First-principles data

DFT-r2SCAN predicts that Kurrol's salt (NaPO3) (P2_1/c, monoclinic) has a deintercalation potential of the least strongly bound Na atom of 6.04 V, a V(pristine) − V(with one vacancy) for the most weakly bound Na atom of -2.4 Å^3, an Eb of the most loosely bound Na atom of 6.04 eV, a change in total magnetization of the cell upon extraction of one sodium atom of 1 μ_B and a voltage for removal of the first Na atom of 6.04 V.